DFT results

Within PW6B95-D3(BJ)//ωB97X-D3(BJ), the gas-phase silylation Ru(MeCp)2 + SiH4 → Ru(MeCp)(SiH3) + MeCpH (MeCpH: 1-methylcyclopentadiene) (remark: not checked against measurements) is found to have a transition-state enthalpy at 298 K (relative to the separated reactants, singlet path, step 2 of 2) of 156.8 kJ/mol.
The reaction O-H* + SiCl4 → O-SiCl3* + HCl (first ligand exchange) on hydroxylated TiO2 (anatase) (001), 4.7 terminal OH/nm^2 (A = 1.28 nm² per surface cell) was studied in r2SCAN+rVV10 (remark: a more strongly bound state lies off this path), where its zero-point correction to the adsorption energy before reaction equals 0.02 eV.
The reaction [C2H3O2]* + HfCp(NMe2)3 → NMe2* + [C2H3O2]Hf(C5H5)(NMe2)2* (HfCp(NMe2)3 = (cyclopentadienyl)tris(dimethylamido)hafnium) at a full inhibitor layer of acetic acid (bound by AcOH + OH* → C2H3O2* + H2O; 6.7 per nm²), less one molecule per cell, on amorphous HfO2 with 6.7 OH/nm² (A = 1.19 nm² per cell) was studied in r2SCAN+rVV10 (remark: one patch of a glass that a learned potential made), where its reacting Hf-O distance at the transition state (shorter of two) equals 2.14 Å, its reacting Hf-O distance at the transition state (longer of two) equals 3.83 Å, its reacting N-Hf distance at the transition state (shorter of two) equals 2.35 Å and its reacting N-Hf distance at the transition state (longer of two) equals 2.99 Å.
The band of the C-H stretch of CH3 bonded to Ru and Si (the highest in wavenumber of 3 such; 2 modes per cell) at the reacting site before the step Cl* + SiMe3* → SiMe3Cl (earlier: SiMe3Cl dissociates at its bond to Cl) on bare Ru(0001) (1.0 nm² cell) was studied in rev-vdW-DF2 (remark: such values missed their lab check in r2SCAN+rVV10), where its harmonic wavenumber (intensity-weighted mean) equals 2937 cm-1.
The ledge along [001] on the (110)-oriented surface of Mo [Im-3m, #229] (vicinal model: unreconstructed (320), single-height steps, terrace width = 11.1 Å) was studied in PBEsol (remark: such dipoles came out smaller than the few measured ones), where its step dipole moment per period (positive if it lowers the work function) equals 0.252 D.
a regular Si-O bond near the interface of nitrided SiO2 on 4H-SiC(11-20) (0.7 Å into the amorphous SiO2 from interface 1, total charge 0, reaction: Si-O + HF → Si-F + H-O) was studied in r2SCAN + transition-state theory with a kT/h prefactor (remark: one path at one site in one model; an end point may not be fully relaxed; not checked against measurements), where its log10 of the zero-point-corrected forward rate per second (at 125 °C) equals -0.3 and its log10 of the zero-point-corrected forward rate per second (at 400 °C) equals 5.3.
the aqueous conversion of [Sc(C5H7O2)(H2O)5]²⁺ (capped trigonal prismatic, singlet, ligand bound by 2 carbonyl O) to [Sc(C5H7O2)(H2O)6]²⁺ (square antiprismatic, singlet, ligand bound by 2 carbonyl O) (balanced by liquid water; ligand, in any protonation state: acetylacetonate) was studied in ωB97M-V/SMD//B3LYP-D4 with 12 explicit outer waters and a learned potential's vibrations (remark: not checked against measurements; unsure by about 10 kJ/mol), where its standard Gibbs energy change at 25 °C equals 7.0 kJ/mol.
Within transition-state theory with Eckart tunneling on ωB97M-V//ωB97X-D3(BJ), the gas-phase ligand-exchange reaction TaF5 + SiH2Cl2 → TaHF4 + SiHCl2F (remark: not checked against measurements) is found to have a log10 of the rate constant in cm³ molecule⁻¹ s⁻¹ (100 °C, high-pressure limit) of -23.6, a log10 of the rate constant in cm³ molecule⁻¹ s⁻¹ (200 °C, high-pressure limit) of -21.8, a log10 of the rate constant in cm³ molecule⁻¹ s⁻¹ (300 °C, high-pressure limit) of -20.6 and a log10 of the rate constant in cm³ molecule⁻¹ s⁻¹ (400 °C, high-pressure limit) of -19.7.
An In atom (bonded to 2 C, and to N of the surface) of intact adsorbed InMe3 on bare β-Si3N4(0001) (coverage 0.67 per nm²) was studied in r2SCAN ΔSCF on r2SCAN+rVV10 geometries (remark: its lab check passed, but had no case like this; the surface is metastable, as it has a lower form; partly dissociated, with a bond stretched by over 18%; its calibration, in a metal, may not carry over; at best metastable, as a reacted form is lower), where its core-level In 3d5/2 binding energy (from the vacuum level of the adsorbate-free surface, calibrated to one measured line) equals 450.91 eV.
gas-phase CO⁺ formation via e⁻ + Ni(CO)(N2) → Ni(N2) + CO⁺ + 2e⁻ was studied in r2SCAN-D4//ωB97X-D3(BJ) (remark: not checked against measurements), where its thermochemical threshold energy at 0 K equals 16.44 eV.
Within PBE0-D3(BJ)/SMD//B3LYP-D4 with no outer waters and a literature proton hydration energy, the acid dissociation [Cu(C3H4N2)(H2O)4]²⁺ ⇌ [Cu(C3H4N2)(OH)(H2O)3]⁺ + H⁺ in water (ligand, in any protonation state: imidazole) (remark: the same calculation in ωB97M-V/SMD missed its lab check; the method's mean absolute error on like measurements is 4.1 log units) is found to have a pKa at 25 °C of 6.9.
Within LAK on r2SCAN geometries, an O atom (bonded to 1 Ga and 3 Zn; 3.89 Å from the defect) at an O vacancy holding two H (charge 0; as two H on metals; the missing O was bonded to 1 In, 1 Ga and 1 Zn; nearest metals Ga at 2.2 Å, Zn at 2.2 Å, In at 2.3 Å, Zn at 3.3 Å and Zn at 3.5 Å) in amorphous phase of In-Ga-Zn-O with 1:3:6 cation stoichiometry (remark: such values missed their lab check; a learned potential made the glass) is found to have a quadrupole coupling C_Q of ¹⁷O of -2.42 MHz.
the aqueous conversion of [Nb(C4H4O6)(OH)3(H2O)] (distorted octahedral, singlet, ligand bound by 1 alcohol O and 1 carboxyl O, protonated at alcohol O and carboxyl O) to [NbO(C4H5O6)(OH)2(H2O)] (octahedral, singlet, ligand bound by 1 alcohol O and 1 carboxyl O, protonated at alcohol O and carboxyl O ×2) (balanced by liquid water; ligand, in any protonation state: L-tartrate) was studied in PBE0-D3(BJ)/SMD//B3LYP-D4 with no outer waters (remark: not checked against measurements), where its standard Gibbs energy change at 25 °C equals 18.3 kJ/mol.
A Zn atom (neighbours O at 1.93, 1.95 and 2.06 Å; H at 1.71 Å; nearest metal Zn at 2.82 Å; 1.71 Å from the defect) at an O vacancy holding two H (charge +1; as two H on metals; the missing O was bonded to 2 In and 1 Zn; nearest metals Zn at 1.8 Å, In at 2.1 Å, In at 2.2 Å, In at 3.2 Å and In at 3.4 Å) in amorphous In-Zn-O with In:Zn = 1:1 was studied in r2SCAN (remark: a learned potential made the glass; the structure isn't a minimum in HSE06; the isotropic part lacks core polarization; this form is never the stable one in HSE06), where its isotropic ⁶⁷Zn hyperfine coupling equals -2.2 MHz, its principal ⁶⁷Zn hyperfine value (smallest in size) equals -5.9 MHz, its principal ⁶⁷Zn hyperfine value (middle in size) equals 13.8 MHz and its principal ⁶⁷Zn hyperfine value (largest in size) equals -14.7 MHz.
Within CCSD(T)//ωB97X-D3(BJ), the gas-phase dissociative electron attachment e⁻ + GeMe2(OMe) → GeMe2⁻ + OCH3 (remark: not checked against measurements) is found to have a thermochemical threshold energy at 0 K of 2.19 eV.
Within ωB97M-V//PBE0-D3(BJ), the gas-phase reaction NbCl4(SH) → NbCl4 + SH (remark: not checked against measurements) is found to have a bond dissociation enthalpy at 298 K of 197.2 kJ/mol, a Gibbs energy of reaction at 298 K and 1 bar of 150 kJ/mol, a Gibbs energy of reaction at 500 K and 1 bar of 118 kJ/mol and a Gibbs energy of reaction at 700 K and 1 bar of 87 kJ/mol.
GeH2(OH)⁻(g) → GeH2(g) + OH⁻(g) was studied in ωB97M-V//ωB97X-D3(BJ) (remark: not checked against measurements), where its dissociation energy at 0 K equals 3.09 eV.
Ga on Al's site at the antiphase boundary on (111) in Al3Sc [Pm-3m] (with a shift of 1/2[1-10]) was studied in r2SCAN (VASP), where its relaxation volume (far from the fault) equals -0.8 Å³.
a Ge dangling bond (backed by two Ge and one O) with P in place of the Ge near the interface of SiO2 on Ge(001) (0.6 Å into the Ge from interface 1) was studied in HISS (remark: one site in one model; not checked against measurements), where its passivation reaction energy (negative if exothermic) exchanging atoms with black P and Ge (Fermi level at mid-gap of Ge) equals -0.69 eV.
Within rev-vdW-DF2//r2SCAN+rVV10, the reaction MoF6 → MoF5* + F* (dissociative adsorption) on uncovered (0001) face of alpha-phase Al2O3 (A = 1.37 nm² per surface cell) (remark: r2SCAN+rVV10 missed its lab check on barriers; a barrierless path may exist; a lower path may exist; other bonds change too; the path was followed in a higher electronic state; the saddle covers only part of the step; the saddle may be that of another motion) is found to have a reverse barrier of 3.54 eV.
An O atom (bonded to 4 In; 3.60 Å from the defect) at an O vacancy (charge 0; the missing O was bonded to 4 In; nearest metals In at 2.2 Å, In at 2.2 Å, In at 2.4 Å, In at 2.4 Å and In at 3.1 Å) in amorphous phase of In-Ga-Zn-O with 4:2:3 cation stoichiometry was studied in r2SCAN (remark: such values missed their lab check; a learned potential made the glass), where its quadrupole coupling C_Q of ¹⁷O equals 3.19 MHz and its field-gradient asymmetry η equals 0.38.
Within RPBE on rescaled r2SCAN geometries, a free-standing 1.04 nm diameter [110] nanowire of W [Im-3m] (24 atoms per repeat, 300 K, current along the wire) (remark: not checked against measurements) is found to have a ballistic conductance (Fermi level shifted by -0.2 eV) of 8.50 G₀, a ballistic conductance (Fermi level shifted by -0.1 eV) of 8.49 G₀, a ballistic conductance (Fermi level shifted by +0.1 eV) of 7.17 G₀ and a ballistic conductance (Fermi level shifted by +0.2 eV) of 6.66 G₀.
Within transition-state theory on r2SCAN-D4//PBE0-D3(BJ) with Lindemann falloff, the gas-phase reaction AlCpI2 → AlCp + I2 (remark: the same calculation in ωB97M-V missed its lab check on main-group rates; the saddle lies below the separated products; the program warned about an electronic state; a bond opens before this saddle, over an unknown barrier) is found to have a log10 of an upper bound on the rate constant in s⁻¹ (300 °C, in 100 Pa of N2) of -12.4.
Within r2SCAN, an O atom (bonded to 3 Ga; 2.91 Å from the defect) at an O vacancy holding one H (charge +1; as H on metal; the missing O was bonded to 3 Ga; nearest metals Ga at 1.7 Å, Ga at 2.0 Å, Ga at 2.0 Å, Ga at 2.9 Å and Ga at 3.1 Å) in amorphous Ga2O3 (remark: not checked against measurements; a learned potential made the glass; without the cell's charged background, about 0.2 eV higher per unit of positive charge; with the core hole its sign may differ) is found to have an initial-state O 1s binding-energy shift (relative to its element's mean in the defect-free film) of -0.15 eV and an initial-state O 1s binding-energy shift (relative to the same atom without the defect) of 0.01 eV.